DFT results

HgGeSe2 in Pmn21, (100) surface, 3.9 Å film
functional: HSE
electron affinity: 5.2 eV